ordered Ge0.25Si0.75C [P63mc], (10-10) surface plane; r²SCAN+rVV10 (remark: may be polar); surface formation energy 3.23 J m-2
HgBeO2 [P1]; r²SCAN+rVV10; net magnetization 0.00 Bohr magnetons per atom
Ag5Hg2In5(SO4)12 [P2/m]; HSE06; calculated E_gap 3.19 eV
RbSbTeO6 [P-31c], face: (0 0 1); r2SCAN; {0001} Wulff area fraction 38 %
CaTiO3 [R-3]; r2SCAN; shear modulus G 66 GPa; Young's modulus of elasticity 173 GPa; vs experiment: CaTiO3 (perovskite, Pnma): shear modulus = 104 GPa (isotropic aggregate)
LiNiVO4 [P4122], gap: HSE06, wavelength: 589, thickness: 500; an independent-particle absorption spectrum (r²SCAN+U, shifted to HSE06's gap); calculated blueshift of the optical absorption onset from the electronic band gap 0.10 eV; refractive index at 589 nm 2.26; birefringence (λ = 589 nm) 0.004
LiMgMnIn13GaAs16 [C2]; r²SCAN+rVV10; shear modulus G 26 GPa; Young's modulus of elasticity 67 GPa
NbGaGe [Cmcm]; r2SCAN; volume 16.3 A^3/atom
TaSiAs [P4/nmm]; vdW-DF-cx; calculated density 9.86 g/cm3; formation energy with respect to competing phases -41 meV per atom; DOS at the Fermi level 0.25 per eV per atom
BeCo2O4 [Pnma]; r²SCAN+U; shear modulus G 155 GPa; Young's modulus of elasticity 386 GPa
CsNa2P11 [P21]; r2SCAN; formation energy with respect to competing phases 10 meV per atom
MnAg3In2 [Pm], (010) surface plane; r2SCAN; surface formation energy 0.67 J m-2